amorphous SiO2 with a surface concentration of 1.4 free –OH sites/nm², etch step (*O)3SiF + HF(g) + HF(g) → (*O)2SiF2 + *OH + HF(g) (HF breaking the Si-O back bond, with a second HF as the proton's relay), at the Si atom initially bonded to one F (1.58 Å) and three O (1.62, 1.64, 1.66 Å), 1.66 Å bond cleaved, 1.45 nm² surface cell / r²SCAN+rVV10 (remark: this method missed its lab check on barriers; one patch of a glass that a learned potential made; one site of one small amorphous model; the surface is metastable, as it has a lower form) / transition-state energy (relative to the separated reactants): -0.40 eV / reverse barrier (from the adsorbed products): 1.89 eV
hydroxylated wurtzite ZnO(0001), with 5.6 bridging OH per nm², reaction O-H* + ZrCp(NMe2)3 → O-Zr(C5H5)(NMe2)2* + HNMe2 (first ligand exchange), 1.08 nm² cell / r²SCAN+rVV10 (remark: not checked against measurements; the polar slab has an unscreened field) / adsorption energy before reaction (negative if bound): -2.37 eV / reaction energy (from the separated reactants to the separated products, at the best site found): -3.23 eV
a stack of amorphous HfO2 between W(110) electrodes with 6.2 more O per nm², interface 2 / hybrid DFT (HSE06) (remark: one small model of the interface; this method failed its lab check on electron barriers) / hole barrier from the Fermi level to the oxide's VBM: 4.22 eV
baddeleyite (zirconium oxide), germanium-on-zirconium substitution, charge +1, spin 1/2, about C1 symmetry, nucleus: O with 3 Zr at 2.14 to 2.21 Å, with the most spin / DD-PBE0 on HSE06 geometries / isotropic ¹⁷O hyperfine coupling a: -44.8 MHz / axial ¹⁷O hyperfine coupling b (A∥ = a + 2b): -115 MHz / quadrupole coupling eQVzz/h of ¹⁷O: -12.1 MHz / net spin on the atom (in its Voronoi cell): 0.739 electrons
RuTi (Pm-3m), one H atom captured by the Ru monovacancy / DFT (r2SCAN) (remark: not checked against measurements) / log10 of the vacancies per host atom needed to trap half of the H (100 °C): -13.6 / log10 of the vacancies per host atom needed to trap half of the H (400 °C): -7.6 / log10 of the vacancies per host atom needed to trap half of the H (800 °C): -4.8
diamond cubic elemental silicon, boron-silicon pair (B_Si–Si_i), charge 0, spin 1/2, about Cs symmetry, nucleus: Si with 1 B at 2.02 Å and 3 Si at 2.35 to 2.38 Å, 2.02 Å from the atom with the most spin / DD-PBE0 on HSE06 geometries (remark: this charge is never the stable one; the isotropic part lacks core polarization) / isotropic ²⁹Si hyperfine coupling a: -23.4 MHz / axial ²⁹Si hyperfine coupling b (A∥ = a + 2b): -0.71 MHz
amorphous Si3N4 with 4.3 NH2 and 4.3 NH per nm², reaction [C2H3O2]* + Ru(PhEt)(Et-chd) → [C2H3O2]Ru(PhEt)* + Et-chd (Ru(PhEt)(Et-chd) = (1-ethyl-1,4-cyclohexadiene)(ethylbenzene)ruthenium) at a full inhibitor layer of acetic acid (bound by AcOH + NH2* → C2H3O2* + NH3; 4.3 per nm²), 1.16 nm² cell, gas at 10 Pa / transition-state theory on optB88-vdW//r²SCAN+rVV10 (remark: not checked against measurements; crowded by its periodic images; from a constrained structure, not a true saddle; its edge-sharing tetrahedra may be unusually reactive; one patch of a glass that a learned potential made; the products lie above the transition state; the slab has a lower form; with estimated vibrations) / Arrhenius activation energy of the reaction from the adsorbed state (250 °C): 2.50 eV / log10 of the rate constant of the reaction from the adsorbed state in s⁻¹ (250 °C): -8.5
α-Al2O3 (R-3c), Si on Al's site next to interstitial H, charge 0, C1 symmetry, atom: the defect's H, with 1 Si as neighbours / DFT (r2SCAN) (remark: the structure may be metastable in r2SCAN) / on-site force constant (stiffest axis, with all other atoms held): 27.6 eV/Å² / on-site force constant (middle axis, with all other atoms held): 4.68 eV/Å² / on-site force constant (softest axis, with all other atoms held): 4.43 eV/Å² / harmonic zero-point energy with H less that with D: 87 meV
freestanding (101)-oriented nonpolar Pbcn Hf0.5Zr0.5O2 thin film with a thickness of 3 cation layers, Miller indices referred to a 4.9 × 5.7 × 5.2 Å cell, alternating Hf and Zr planes, clean surface / r²SCAN+rVV10 (remark: not checked against measurements; the film left that phase as it relaxed, and what it became depends on the search) / mean bond length in cation layer 1 (counted from the face with the higher vacuum level): 2.111 Å / mean bond length in cation layer 2 (counted from the face with the higher vacuum level): 2.098 Å / mean bond length in cation layer 3 (counted from the face with the higher vacuum level): 2.000 Å
the gas-phase dissociative ionization e⁻ + NEt2 → CH3CH2NCH2 + CH3⁺ + 2 e⁻, parent molecule: diethylaminyl radical / ωB97M-V//ωB97X-D3(BJ) (remark: not checked against measurements) / thermochemical threshold energy at 0 K: 10.77 eV
amine-functionalized monoclinic HfO2(001) bearing 3.8 bridging NH2 and 3.8 bridging OH groups per square nanometer, C atom (in C2H3O2; bonded to 3 H and C) of reacted acetic acid (split into C2H3O2 (on Hf) and H (on N)), surface coverage 0.95 nm⁻² / PBEsol ΔSCF on r²SCAN+rVV10 geometries (remark: not checked against measurements; the surface is metastable, as it has a lower form; other products may be lower) / core-level C 1s binding-energy shift (relative to C bonded to 3 H and C in gaseous AcOH): -1.95 eV
scission of surface-bound Ru(C2H5)F4 into surface-bound RuF4 and C2H5 on Ru(0001) / harmonic transition-state theory on RPBE//rev-vdW-DF2 (remark: the saddle has no imaginary mode on a rigid slab; further bonds break past the saddle) / log10 of the forward rate constant in s⁻¹ (200 °C): 7.1 / log10 of the forward rate constant in s⁻¹ (300 °C): 8.1 / log10 of the forward rate constant in s⁻¹ (400 °C): 8.8 / log10 of the backward rate constant in s⁻¹ (300 °C, per site at unit coverages): 7.5
NiAl (CsCl structure) Σ3 (112)[1-10] STGB containing Zn substituted for Al, segregant areal density 1.24 nm^-2 / DFT (PBEsol) (remark: not checked against measurements) / segregation energy from the same sort of site in bulk NiAl (negative if bound) (most stable site): -0.19 eV
Al vacancy on Al-terminated Cmmm Al2Ti(001), ideal surface, lowest-energy termination, a < b setting / PBEsol + transition-state theory with r²SCAN vibrations (remark: the same calculation in r2SCAN missed its lab check on pure metals' adatoms; this ideal face wouldn't be stable in equilibrium) / log10 of the defect's own diffusion coefficient in cm²/s at 300 °C (along [100]): -5.7 / log10 of the surface mass-transport diffusivity δD in cm³/s at 100 °C (along [100], stoichiometric crystal): -24.0 / log10 of the surface mass-transport diffusivity δD in cm³/s at 300 °C (along [100], stoichiometric crystal): -19.3 / log10 of the surface mass-transport diffusivity δD in cm³/s at 400 °C (along [100], stoichiometric crystal): -18.0
aqueous conversion of [NiCl3(OH)(H2O)]²⁻ (distorted trigonal bipyramidal, triplet) to [NiCl3(OH)]²⁻ (tetrahedral, triplet), water in the balanced reaction taken as liquid / ωB97M-V/SMD//B3LYP-D4 with no outer waters (remark: not checked against measurements; a species may have a lower form) / standard Gibbs energy change at 25 °C: -12.4 kJ/mol
molybdenum (Im-3m), under uniaxial tension along [110], all other stress components relaxed / DFT (r2SCAN) (remark: past the first instability in r2SCAN) / volume change (at 37.5% tensile strain): 21.8 %
oxygen vacancy in amorphous In–Ga–Zn–O (In:Ga:Zn = 1:3:6), sample #1 (154 atoms), Fermi level at the CBM, relative to ½O2 / hybrid DFT (HSE06) (remark: a learned potential made the glass; not checked against measurements) / formation energy at the most stable site (charge +2): 2.81 eV / formation energy at the most stable site (charge 0): 2.51 eV
tungsten monocarbide (P-6m2), free-standing [2-1-10] nanowire (d = 0.6 nm), 8 atoms per unit cell, composition W4C4, T = 300 K, transport along the wire axis / PBEsol + non-self-consistent spin-orbit coupling on rescaled r²SCAN geometries (remark: not checked against measurements) / ballistic conductance (Fermi level shifted by -0.2 eV): 4.40 G₀ / ballistic conductance (Fermi level shifted by -0.1 eV): 4.15 G₀ / ballistic conductance (Fermi level shifted by +0.1 eV): 3.29 G₀ / ballistic conductance (Fermi level shifted by +0.2 eV): 3.12 G₀
shorted capacitor of polar (Pca21) Hf0.5Zr0.5O2 (001) on Ti-ended TiN(111) and under W(110), 8 cation planes thick, ordered alloy, rock-salt TiN and bcc W strained to fit the film, abrupt single-domain model, polarization counted from cubic fluorite, polarized toward the top interface / PBEsol on r²SCAN+rVV10 geometries (remark: the same calculation in HSE06 missed its lab check) / electron barrier (interface that the polarization points away from): 0.93 eV / electron barrier (interface that the polarization points toward): 1.61 eV / hole barrier (interface that the polarization points away from): 3.13 eV / hole barrier (interface that the polarization points toward): 2.45 eV
the reaction H2* + Br* → HBr* + H* on Si-terminated TiSi(210) (axes b < c < a) / optB88-vdW//rev-vdW-DF2 (remark: not checked against measurements) / reaction energy (each species adsorbed separately): 1.24 eV
amorphous InGaZnO4 (a-InGaZnO4), In atom (neighbours O at 2.06, 2.09, 2.11 and 2.17 Å; nearest metal Zn at 2.98 Å; 2.07 Å from the defect) at an O vacancy (charge +1; the missing O was bonded to 3 In and 1 Ga; nearest metals In at 2.1 Å, In at 2.2 Å, In at 2.3 Å, Ga at 2.3 Å and Ga at 3.3 Å) / LAK on r²SCAN geometries (remark: a learned potential made the glass; it may ionize in a larger cell; this form is never the stable one in HSE06) / net s spin on the atom (in its PAW sphere): 0.028 electrons / net p spin on the atom (in its PAW sphere): 0.026 electrons / net d spin on the atom (in its PAW sphere): 0.009 electrons
isolated system of one neutral manganese atom and one neutral arsenic atom, lowest-lying state found, measured from the free-atom dissociation limit / scalar-relativistic Hartree-Fock (remark: not checked against measurements) / interaction energy (1.2 Å apart): 46.59 eV / interaction energy (1.3 Å apart): 31.26 eV / interaction energy (1.4 Å apart): 21.49 eV / interaction energy (1.5 Å apart): 15.03 eV / interaction energy (1.6 Å apart): 10.51 eV / interaction energy (1.8 Å apart): 4.721 eV
SiCl2 adsorbed on Sc/Si-terminated ScSi(010) (axes c < a < b) / rev-vdW-DF2 / shortest bond from adsorbate Cl to surface Sc: 2.69 Å / shortest bond from adsorbate Si to surface Si: 2.42 Å / shortest bond from adsorbate Si to surface Sc: 3.16 Å / Cl-Si bond length within the adsorbate: 2.56 Å
reaction Ir(EtCp)* + O* → Ir* + cyclo[C(CH2CH3)(O)CHCHCHCH]* on Ir(211) / RPBE//rev-vdW-DF2 (remark: this method puts whole depositions too far uphill) / reaction energy (each species adsorbed separately): 0.89 eV
pristine Cu(111) against a methylated amorphous SiO2 model of SiOCH bearing 2.8 Si-CH3 and 1.4 OH groups per nm², initial uptake of methoxo(methyl)bis(methylcyclopentadienyl)hafnium with no inhibitor, partial pressure of the precursor: 10 Pa / transition-state theory on rev-vdW-DF2//r²SCAN+rVV10 (no better than guessing on published processes) (remark: this method missed its lab check on sticking probabilities; first steps on ideal surfaces, not a film's selectivity; one patch of a glass that a learned potential made; the limits are for a further step that takes 1 s or no time; the slab may have a lower form; this approach missed its lab check on selectivity; uptake on Cu(111) may be too high) / lower limit of log10 of the uptake rate on Cu(111) over that on SiOCH (150 °C): -8.1 / lower limit of log10 of the uptake rate on Cu(111) over that on SiOCH (250 °C): -6.4 / lower limit of log10 of the uptake rate on Cu(111) over that on SiOCH (350 °C): -5.2 / upper limit of log10 of the uptake rate on Cu(111) over that on SiOCH (150 °C): 0.1 / upper limit of log10 of the uptake rate on Cu(111) over that on SiOCH (250 °C): 0.3 / upper limit of log10 of the uptake rate on Cu(111) over that on SiOCH (350 °C): 0.5
wurtzite-structure AlN with 25% of its cation sites occupied by Y, zero external stress, single Al36Y12N48 SQS cell, lowest-lying free (unconstrained) switching path found, 48-f.u. cell / r²SCAN+rVV10 / volume per cation site (at the transition state): 24.44 Å³ / c/a ratio (at the transition state): 1.588 / calculated band gap (at the transition state): 3.04 eV
gas-phase reaction SnH3(iPr) → SnH4 + propene / PBE0-D3(BJ) (remark: not checked against measurements) / activation enthalpy at 298 K (one step): 333.8 kJ/mol / activation entropy at 298 K and 1 bar (one step): 0 J/(mol K)
Si40C44H60 model of a-SiC:H at 42 at% H, one HF molecule, bottleneck geometry for a single cell: centre to nearest atom of the empty glass 1.34 Å, shortest guest–glass separation H···H 1.24 Å / r²SCAN+rVV10 (remark: not checked against measurements; the glass is a bond-switching model) / barrier to permeation (highest point of the easiest path through the glass, relative to the free gas): 0.09 eV / barrier to diffusion (highest point of the easiest path through the glass, relative to the lowest site): 0.54 eV / zero-point correction to the barrier to permeation: 0.05 eV
clean RuAl(110), C atom (in C4H10AlO; bonded to 3 H and Al) of reacted AlMe2(OiPr) (split into C4H10AlO (on Al and Ru) and CH3 (on Ru)), surface coverage 1.00 nm⁻² / r²SCAN+rVV10 (remark: other products may be lower) / bond length C-H: 1.09 Å / bond length C-Al: 1.96 Å / height above the adsorbate-free surface's top heavy atom: 3.8 Å
aqueous oxidation of the Si-Sb bond of SiH2(OH)-SbH2 (a cluster model of antimony-doped silicon) by H2O2, extra explicit H2O: 3, etchant: 1 mol/L, reaction type: multistep oxidation / PBE0-D3(BJ)/SMD//B3LYP-D4 (remark: this method missed its lab check; the change with temperature is unreliable) / log10 of the Eyring rate per bond in s⁻¹ (80 °C, 1 mol/L of etchant): -0.3
gas-phase reaction Rh(hfac)(cod) → Rh(hfac) + cod, cod: 1,5-cyclooctadiene, hfac: hexafluoroacetylacetonato / a collision-limit estimate on PBE0-D3(BJ) (remark: not checked against measurements; the functionals disagree widely; a ground state's spin is unsure) / log10 of an upper bound on the high-pressure rate constant in s⁻¹ (200 °C): -19.3 / log10 of an upper bound on the high-pressure rate constant in s⁻¹ (300 °C): -12.1 / log10 of an upper bound on the high-pressure rate constant in s⁻¹ (400 °C): -7.1
the gas-phase reaction InH2(SH) → InH + H2S / transition-state theory on PBE0-D3(BJ) (remark: not checked against measurements) / log10 of the high-pressure rate constant in s⁻¹ (200 °C): -6.7 / log10 of the high-pressure rate constant in s⁻¹ (300 °C): -3.2 / log10 of the high-pressure rate constant in s⁻¹ (400 °C): -0.6